First-principles data

With DFT-LDA, we obtain for the (11-20) facet of rhombohedral rubidium lithium bismuth chloride (RbLi2BiCl6) (space group R-3) (6.6 Å thick layer) (remark: doubtful: it includes the strain energy of another functional's geometry) a γ_surf of 0.23 J/m^2.

With HISS, we obtain for the (001) facet of tetragonal yttrium silver sulfide (YAgS2) (space group P-42_1m) (8.2 Å thick layer) (remark: doubtful: it includes the strain energy of another functional's geometry) a γ_surf of 0.61 J/m^2.